{"formula": "BiPtTe", "sg": "P2₁3", "case": "r2SCAN-relaxed structure", "xc": "LAK", "remark": "without dispersion, so weakly bound layers or chains may lie too far apart", "specific Sharvin conductance, (001) plane [×10¹⁵ S/m²]": 0.402, "specific Sharvin conductance, (110) plane [×10¹⁵ S/m²]": 0.374, "specific Sharvin conductance, (111) plane [×10¹⁵ S/m²]": 0.379}
{"formula": "4H-SiC", "sg": "P6₃mc", "case": "Si-on-C antisite defect (Si_C), 4H polytype, charge +1, spin 1/2, on the quasi-cubic site of C, about C1 symmetry, nucleus: Si with 3 C at 1.85 to 1.87 Å and 1 Si at 2.22 Å, 2.22 Å from the atom with the most spin", "xc": "PBEsol on HSE06 geometries", "remark": "the isotropic part lacks core polarization", "isotropic HFCC of ²⁹Si [MHz]": -7.12, "²⁹Si anisotropic HFCC A_aniso (A∥ = A_iso + 2A_aniso) [MHz]": -13.8}
{"formula": "amorphous InGaZnO4 (cooled at 270 K/ps)", "case": "Ga atom (bonded to 5 O; 3.80 Å from the defect) at an O vacancy (charge +2; the missing O was bonded to 1 In and 2 Ga; nearest metals Ga at 2.1 Å, In at 2.2 Å, Ga at 2.4 Å, Zn at 3.0 Å and Ga at 3.0 Å)", "xc": "r²SCAN", "remark": "not checked against measurements; a learned potential made the glass; includes a lasting rearrangement of the glass; without the cell's charged background, about 0.2 eV higher per unit of positive charge; with the core hole its sign may differ", "initial-state Ga 1s core-level binding energy shift relative to the Ga average in the defect-free film [eV]": -0.06, "initial-state contribution to the Ga 1s binding energy shift, referenced to the same atom with no defect present [eV]": -0.02}
{"formula": "two-atom system of uncharged Ca and Pt in free space", "case": "pair potential normalized to the Coulomb repulsion of the bare nuclei, lowest electronic state obtained", "xc": "scalar-relativistic r2SCAN", "remark": "not checked against measurements", "V(r)/[Z₁Z₂e²/(4πε₀r)] at a separation of 0.3 Å": 0.119, "V(r)/[Z₁Z₂e²/(4πε₀r)] at a separation of 0.35 Å": 0.0929, "V(r)/[Z₁Z₂e²/(4πε₀r)] at a separation of 0.4 Å": 0.0731, "V(r)/[Z₁Z₂e²/(4πε₀r)] at a separation of 0.45 Å": 0.0579, "V(r)/[Z₁Z₂e²/(4πε₀r)] at a separation of 0.5 Å": 0.0465, "V(r)/[Z₁Z₂e²/(4πε₀r)] at a separation of 0.6 Å": 0.0311}
{"formula": "the gas-phase dissociative ionization e⁻ + MoCpH → MoCp⁺ + H + 2 e⁻", "xc": "r2SCAN-D4//ωB97X-D3(BJ)", "remark": "not checked against measurements; a ground state's spin is unsure", "thermochemical onset at 0 K [eV]": 8.91}
{"formula": "bis(N,N'-diisopropylacetamidinato)cobalt adsorbed on bare Cu(111)", "case": "coverage 0.67 per nm², intact", "xc": "r2SCAN+rVV10", "remark": "this method missed its lab check; partly dissociated, with a bond stretched by over 18%", "energy of adsorption, negative when adsorption is favorable [eV]": -1.96}
{"formula": "Si-substituted tetragonal HfO₂ (P42/nmc) with a dopant cation fraction of 12.5% and dopant clustering on neighboring sites", "case": "Hf₂₈Si₄O₆₄ supercell, zero stress", "xc": "r2SCAN+rVV10", "remark": "this method missed its lab check; the monoclinic phase is strongly distorted; the tetragonal cell is distorted, and is tetragonal only on average", "relative energy with respect to the monoclinic phase [meV per formula unit]": -2.2}
{"formula": "SiH3(NMe2) adsorbed on hydroxylated bixbyite In2O3(111), with 3.4 bridging OH per nm²", "case": "coverage 0.56 per nm², reacted: split into SiC2H8N (on O) and H (on O), 1 Si-H bond opened", "xc": "rev-vdW-DF2//r2SCAN+rVV10", "remark": "not checked against measurements; electrons probably enter the slab's conduction band, so it's sensitive to the cell and method; other products may be lower", "reactive adsorption energy E_ads vs. gas-phase adsorbate (more negative = stronger binding) [eV]": -1.92}